GW (G₀W₀@r2SCAN) predicts that Mg2NbNi3Sb3 (space group Cc) has a computed Eg of 0.6 eV.
HSE06 predicts that ThCr2Si2-type RbCo2Se2 (space group I4/mmm) has a computed Eg of 1.3 eV.